DFT results

crystal, symmetry, case, theory, result
WMo3S8, "Pmm2, No. 25", "+2% biaxial strain in (010), no Poisson relaxation", HSE06@PBE, calculated VBM–CBM gap 1.2 eV
Zr3Mn3Bi2, "R32, No. 155", lattice fixed to that of Zr3Mo3Bi2, DFT-r2SCAN, total magnetic moment per atom 1.0 μB/atom